Computed values

We ran HISS on a C dangling bond (backed by three Si) near the interface of SiO2 on the polar faces of 4H-SiC (0.8 Å into the 4H-SiC from interface 2, the C face, (000-1), of 4H-SiC against SiO2, total charge +1, reaction: C-H → bare C + H in a nearby bond) (remark: one path at one site in one model; the same calculation in HSE06 missed its lab check) and found that its energy of the transition state relative to the neutral passivated site alone and a hole at the valence edge of 4H-SiC is 3.01 eV.